Formula & Space group & System & Theory & Remark & Result \\
\hline
MgCdSnS$_3$ & P3m1, trigonal & - & DFT (PBEsol) & - & m$_e$* 0.27 m₀ \\
MgCdZn$_3$S$_5$ & R3m, rhombohedral & -2% [1-100] uniaxial strain & DFT (PBEsol) & - & calculated E$_{gap}$ 1.57 eV \\
KScS2 & P-3m1 & - & PET-MAD-S 1.6+D3(BJ) (machine-learned potential) & - & formation enthalpy -2.12 eV per atom \\
SnSi$_4$C$_5$ & I-4, tetragonal & - & PET-OMAD-S+D3(BJ) (machine-learned potential) & - & bulk modulus B 204 GPa \\
NiCuSn$_4$ & P4/mmm, tetragonal & - & HSE12s & without LO-TO splitting & maximum zone-center phonon frequency (no LO-TO splitting) 168 cm⁻¹ \\
Rb$_4$AuI$_2$Cl & P2/m, monoclinic & - & MGGAC & - & calculated E$_{gap}$ 3.39 eV \\
SrIn2H2 & P-3m1 & - & PET-OMat-S (machine-learned potential) & - & G$_H$ 22.73 GPa; polycrystalline Young's modulus (Hill) 55.84 GPa; elastic stiffness coefficient c$_{11}$ 83.09 GPa; elastic stiffness coefficient c$_{12}$ 37.71 GPa; elastic stiffness coefficient c$_{13}$ 11.53 GPa; elastic stiffness coefficient c$_{33}$ 45.44 GPa \\
KNaTeCl$_6$ & P312, trigonal & - & r²SCAN+D3(BJ)-ATM & - & calculated E$_{gap}$ 3.31 eV \\
TiNbCu$_2$Si$_4$ & P4mm, tetragonal & - & WC & - & near-Fermi-level density of states (DOS, window half-width ≈ 0.2 eV) 0.229 states/eV per atom \\
LaLuCu$_2$O$_2$Te$_2$ & P4mm, tetragonal & - & PBEsol+U & without LO-TO splitting & maximum zone-center phonon frequency (no LO-TO splitting) 451 cm⁻¹ \\
Pt2CuIn & Fm-3m & - & hybrid DFT (HSE06) & - & cell volume per atom 15.6 Å³ per atom \\
In$_4$NP$_2$As & R3m, rhombohedral & 2 GPa & PET-MAD-S 1.6 (machine-learned potential) & - & lowest Γ-point phonon frequency excluding acoustic modes (imaginary reported as negative) 35.41 cm⁻¹ \\
MoPt2-type VPt$_2$ & Immm, orthorhombic & (001) in-plane biaxial strain of -1% & LAK & - & near-Fermi-level density of states (DOS, window half-width ≈ 0.2 eV) 0.605 states/eV per atom; mean Fermi velocity ⟨v$_F$⟩ 5.219 10⁵ m/s \\
Rb2SeBr4 & I4/mmm & +1% biaxial strain in the (110) plane & DFT (PBEsol) & - & ε(0) 7.1 \\
TiTaPdAl3 & Amm2 & - & DFT (r2SCAN) & - & mass density 7.369 g/cc; nearest-neighbor distance averaged over all atoms 2.749 Å; a 3.846 Å; lattice parameter b 3.927 Å; lattice parameter c 12.42 Å; average of the 12 shortest interatomic distances from the Pd site 2.803 Å \\
BaPdZn2Ga & Imm2 & at 2 GPa & PET-MAD-S 1.6 (machine-learned potential) & without LO-TO splitting & maximum zone-center phonon frequency (no LO-TO splitting) 203 cm⁻¹ \\